Compound; Symmetry; Theory; Result
Ru2AlSb; Fm-3m; r2SCAN; "ε′(633 nm) 7.8; imaginary part of the dielectric function at 633 nm 15"
ordered In0.5Al0.5Se; I4/mcm; r²SCAN+rVV10; "number of 5s electrons per indium atom in filled states 1.3; centroid of the occupied In 5s PDOS (E_F = 0) -4.40 eV; number of 5p electrons per indium atom in filled states 1.5; number of 3p electrons per aluminum atom in filled states 1.7; number of 4p electrons per selenium atom in filled states 4.6; centroid of the occupied Se 4p PDOS (E_F = 0) -3.29 eV"
TlAg2AlF6; R-3; r2SCAN; "principal component of the electric field gradient at the thallium site 4.79 ×10²¹ V/m²; (V_xx − V_yy)/V_zz at the Tl site 0.00; principal component of the electric field gradient at the silver site 7.65 ×10²¹ V/m²; (V_xx − V_yy)/V_zz at the Ag site 0.00; principal component of the electric field gradient at the aluminum site 0.075 ×10²¹ V/m²; (V_xx − V_yy)/V_zz at the Al site 0.00"
Hf2Pt2In; P4/mbm; r2SCAN; "reflectance at 450 nm 49 %; reflectance at 550 nm 50 %; reflectance at 633 nm 56 %; reflectance at 650 nm 57 %"
BaCaZnF6; Imma; r2SCAN; "average Bader volume of Ba 24.9 Å3; average Bader volume of Ca 11.7 Å3; average Bader volume of Zn 8.5 Å3; average Bader volume of F 14.5 Å3"
Li3CmS3; R-3; r2SCAN; "ab-plane hole mass 2.5 m0; hole eff. mass (c direction) 0.89 m0"
NaAg2GaF8; C2/m; r²SCAN shifted to the HSE06 gap; "index of refraction at 589 nm along a principal axis tilted 29° from a 1.54; principal refractive index at 589 nm (30° from b) 1.79; n(589 nm) at 45° from c 1.82"
V2CoRhGe2; Pm; r2SCAN; "conduction-band density-of-states effective mass 1.0 m0; effective density of states at the conduction band edge at 300 K 2.5e+19 cm⁻³; energy offset of the second conduction band from the first 0.00 eV; effective mass (holes) 2.1 m0; m*_DOS,h 2.8 m0; N_v at 300 K 1.2e+20 cm⁻³"
LiErSn; P63mc; r2SCAN; average interband contribution to Im(ε) in the 800–2500 nm range 14
Ga2Se3; P21/c; r²SCAN+rVV10; "number of 4s electrons per gallium atom in filled states 1.0; band center ε_4s − E_VBM of occupied Ga states -7.01 eV; number of 4p electrons per gallium atom in filled states 1.7; number of 4p electrons per selenium atom in filled states 4.4; band center ε_4p − E_VBM of occupied Se states -2.50 eV"
Ca2NiVO6; P21/m; r²SCAN+U; bulk modulus K 168 GPa
Rh2Ta9S6; P-62m; r2SCAN; "D(E_F) with spin-orbit interaction 0.39 per eV per atom; cohesion energy calculated with SO coupling 6.46 eV/atom"
LiBaSF; P4/nmm; r2SCAN; "average Bader volume of Li 3.5 Å3; average Bader volume of Ba 24.8 Å3; average Bader volume of S 36.6 Å3; average Bader volume of F 14.7 Å3"
MnGa2S4 (manganese thiogallate); P-42m; r2SCAN; "average Bader volume of Mn 14.1 Å3; average Bader volume of Ga 12.5 Å3; average Bader volume of S 28.1 Å3"
NbSe5; Cmcm; r²SCAN+rVV10; "partial DOS of Nb 4d states at E_F per eV and Nb atom 0.36; partial DOS of Se 4p states at E_F per eV and Se atom 0.20"
Sr2ZnAl3; Cm; r2SCAN; "imaginary part of the interband dielectric function at 3 eV 17; imaginary part of the interband dielectric function at 5 eV 3.7"
BaCoAm2S5; I4/mcm; r2SCAN; density of states at the Fermi level 0.76 per eV per atom
YScPd4Al2; P-6m2; r2SCAN; bulk modulus K 121 GPa
AlRuIrO6; P-31c; r2SCAN; "magnitude of e²qQ/h at the Ru site 36.5 MHz; highest pure quadrupole resonance frequency of ruthenium 10.9 MHz; principal component of the electric field gradient at the oxygen site 7.54 ×10²¹ V/m²; (V_xx − V_yy)/V_zz at the O site 0.58; magnitude of e²qQ/h at the O site 4.66 MHz; highest pure quadrupole resonance frequency of oxygen 1.32 MHz"
Ti5MoGa3; P63/mcm; r2SCAN; "resistivity × MFP, worst axis 35.4 ×10⁻¹⁶ Ω m²; current spin polarization 2 %"
C18H15Br2NO2; Pc; r²SCAN+rVV10; "average C Bader charge 0.14 e; average H Bader charge 0.09 e; average O Bader charge -1.20 e; average N Bader charge -1.34 e; average Br Bader charge -0.09 e"
DyCo2In; Pmma; r2SCAN; "minimum Co–Co interatomic distance 2.43 Å; NN Dy–Co separation 2.70 Å; NN Co–In separation 2.79 Å"
Sr2CaNpO6; P21/c; r2SCAN; "B/G ratio 2.10; v_l 5.47 km/s; v_t 2.95 km/s; v_m 3.30 km/s; Debye temperature T_D 397 K; κ_ph,min 1.0 W/mK"
BiCuIrO6; Pc; r²SCAN+U; "average Bader volume of Bi 13.6 Å3; average Bader volume of Cu 8.8 Å3; average Bader volume of Ir 11.2 Å3; average Bader volume of O 12.0 Å3"
LiYI3; P21/m; r²SCAN+rVV10 shifted to the HSE06 gap; "calculated absorption onset relative to the band gap 0.15 eV; direct optical absorption onset E_onset at 10 μm⁻¹ 1.07 eV; optical absorption coefficient for vertical transitions at a wavelength of 589 nm 4.3 per μm; theoretical maximum power conversion efficiency of a 0.5 μm thick solar cell from direct absorption 25.4 %"
LiBaPuS3; Cmcm; r2SCAN; "average Li Bader charge 0.87 e; average Ba Bader charge 1.51 e; average Pu Bader charge 1.81 e; average S Bader charge -1.40 e"
C13H12N2O; P-1; r²SCAN+rVV10; "elastic stiffness constant C11 23.1 GPa; elastic stiffness constant C12 10.7 GPa; elastic stiffness constant C13 8.8 GPa; elastic stiffness constant C22 18.4 GPa; elastic stiffness constant C23 8.5 GPa; elastic stiffness constant C33 30.1 GPa"
BaBi2O4; R-3m; r²SCAN+rVV10; "principal component of the electric field gradient at the barium site 4.38 ×10²¹ V/m²; (V_xx − V_yy)/V_zz at the Ba site 0.00; magnitude of e²qQ/h at the Ba site 25.0 MHz; highest pure quadrupole resonance frequency of barium 12.5 MHz; principal component of the electric field gradient at the bismuth site -77.9 ×10²¹ V/m²; (V_xx − V_yy)/V_zz at the Bi site 0.00"
Zr8Ti; I4/mmm; r2SCAN; "number of 4d electrons per zirconium atom in filled states 3.1; centroid of the occupied Zr 4d PDOS (E_F = 0) -1.40 eV; number of 3d electrons per titanium atom in filled states 2.7; centroid of the occupied Ti 3d PDOS (E_F = 0) -1.14 eV"
BaSrZnAs2; Cmc21; r²SCAN+rVV10; energy separation between the two highest valence bands 0.08 eV
PbInF4; P-1; r2SCAN; effective mass of electrons 0.94 m0
TiCu2Au2; C2/m; r2SCAN; "magnitude of e²qQ/h at the Cu site 11.9 MHz; highest pure quadrupole resonance frequency of copper 6.16 MHz"